TS of the silylation GaF₃(g) + SiH₄(g) → Ga(SiH₃)F₂(g) + HF(g), on the singlet surface / ωB97X-D3(BJ) / absolute value of the imaginary frequency: 1203 1/cm / Ga–H bond length (additional bond between the reactants): 1.81 angstrom / MBO of the extra Ga–H bond between the two reactants: 0.17 / sum of Hirshfeld charges on the atoms of the first reactant: -0.17 e
fluorinated w-ZnO(101̄0) (11.9 F/nm²), ligand transfer F* + SOCl2 → Cl* + SOFCl, which hands Cl to a top Zn atom (originally bonded to 4 F and 1 O), periodic surface cell, 1.34 nm² in area / transition-state theory on ωB97M-V//r2SCAN+rVV10 (remark: r2SCAN+rVV10 missed its lab check on barriers; the products lie above the transition state; the surface is metastable, as it has a lower form) / log10 of the rate per vacant site in s⁻¹ for barrier crossing from the gas phase, 1 Torr and 150 °C: -2.8 / log10 of the rate per vacant site in s⁻¹ for barrier crossing from the gas phase, 1 Torr and 250 °C: -2.2 / log10 of the rate per vacant site in s⁻¹ for barrier crossing from the gas phase, 1 Torr and 350 °C: -1.7 / base-10 logarithm of the forward rate constant in s⁻¹ at 150 °C, with the adsorbed state as the initial state: 3.5 / base-10 logarithm of the forward rate constant in s⁻¹ at 250 °C, with the adsorbed state as the initial state: 5.2 / base-10 logarithm of the forward rate constant in s⁻¹ at 350 °C, with the adsorbed state as the initial state: 6.4